Calculated properties

| Compound | Case | Theory | Remark | Result |
|---|---|---|---|---|
| the reaction Ru(EtCp)(dmpd)* → Ru(CH3C(CH)CHC(CH2)CH3)(EtCp)* + H* on Ru(10-15) | dmpd: 2,4-dimethylpentadienyl | harmonic transition-state theory on r2SCAN+rVV10//rev-vdW-DF2 | the same calculation in rev-vdW-DF2 missed its lab check on barriers | log10 of the forward rate constant in s⁻¹ (200 °C) 10.2; log10 of the forward rate constant in s⁻¹ (300 °C) 10.7; log10 of the forward rate constant in s⁻¹ (400 °C) 11.1; log10 of the backward rate constant in s⁻¹ (300 °C, per site at unit coverages) -4.4; log10 of the reaction probability per collision from the gas (300 °C) 0.0 |
| SiF(CH3)2* fragmentation step giving SiFCH3* + CH3* on an Mo(110) slab | - | harmonic transition-state theory on RPBE//rev-vdW-DF2 | - | log10 of the forward rate constant in s⁻¹ (200 °C) 6.7; log10 of the forward rate constant in s⁻¹ (300 °C) 7.8; log10 of the forward rate constant in s⁻¹ (400 °C) 8.5; log10 of the backward rate constant in s⁻¹ (300 °C, per site at unit coverages) 6.2 |